Within PBEsol, V(Zn)^0 (site 3 of 3) in monoclinic Cd1 S7 Zn6 in C2 (28-site supercell, all Δμ = 0 relative to the elemental phases) (remark: doubtful) is found to have an E_form of 4.12 eV.

monoclinic Cd5 Pb1 S6 in C2/m was studied in PET-OMat-S (machine-learned potential), where its transverse sound velocity vt of the polycrystalline aggregate equals 2.199 km/s and its elastic Debye temperature θD equals 261.2 K.

Zn2SiF8 in C2/m was studied in PET-MAD-S 1.6 (machine-learned potential), where its compression modulus equals 79 GPa.

monoclinic Sc1 Se4 Te1 in C2/m was studied in rVV10 (remark: without LO-TO splitting), where its ω_max(Γ) equals 246 1/cm.

Within LDA, V(Ge)^0 (next to 2 S and 4 Te) in triclinic Ge3 S1 Sn3 Te5 in P1 (24-site supercell, all Δμ = 0 relative to the elemental phases) (remark: doubtful: it includes the strain energy of another functional's geometry) is found to have an E_form of 0.65 eV.

Within LDA, B(C) (site 4 of 6) in rhombohedral C6 Ge1 Si5 Sn2 in R3m (1/18 substitution) (remark: doubtful: it includes the strain energy of another functional's geometry) is found to have a substitution energy E_sub of -0.40 eV.

Within OFR2, a neutral Al vacancy (site 3 of 3) in Sc3InAl3N7 in Cm (42-atom cell, from the pure elements) (remark: doubtful: it includes the strain energy of another functional's geometry) is found to have an E_form of 7.39 eV.

Within HSE06, Ni(Co) in monoclinic Au1 Co1 K2 O4 in Pm (1/4 substitution) is found to have a computed widest gap in the density of states around EF of 2.627 eV, a computed E_gap (HOMO-LUMO) of 2.627 eV, a net spin magnetisation per cell of 7 Bohr magnetons and a largest atomic spin magnetic moment of 1.744 Bohr magnetons.

A (010)-oriented surface of orthorhombic Ir1 Y3 in Pnma (d_slab = 4.6 Å) was studied in PBEsol, where its work function Φ equals 2.78 eV.

orthorhombic In2 Mo1 O8 Sn1 in Cmmm was studied in PET-MAD-S 1.6 (machine-learned potential), where its Hill-averaged shear modulus GH equals 79.43 GPa, its E_Hill equals 208.1 GPa, its Poisson's ratio νH in the Hill approximation equals 0.310, its longitudinal sound velocity vl (polycrystalline) equals 6.692 km/s, its transverse sound velocity vt of the polycrystalline aggregate equals 3.513 km/s and its elastic Debye temperature θD equals 506.6 K.

A (0001)-oriented surface of rhombohedral In4 Rh3 in R-3m (d_slab = 7.2 Å) was studied in vdW-DF-cx, where its work function Φ equals 4.30 eV.

Within r2SCAN, LuCuIn in P-62m is found to have a formation energy per atom of -0.47 eV atom⁻¹.

Within r2SCAN+SOC, Sc(Ta) in tetragonal Mo2 Ta1 Ti1 in P4/mmm (1/8 substitution) is found to have a substitution energy E_sub of 1.46 eV.

Within HSE06, tetragonal Ag1 Cu3 P4 Sr2 in P-4m2 is found to have a N(E) within ~0.4 eV of EF of 0.280 states/eV per atom.

Within r2SCAN, rhombohedral Cd7 S4 Se3 in R3 is found to have an a of 10.40 Å and a lattice parameter c of 9.636 Å.

Within PBEsol, orthorhombic Al3 Mo1 Sc2 Ti2 in F222 (remark: doubtful: the average over energy may be far from the value at the Fermi level itself, and can even change the other way) is found to have a N(E) within ~0.4 eV of EF of 0.550 states/eV per atom.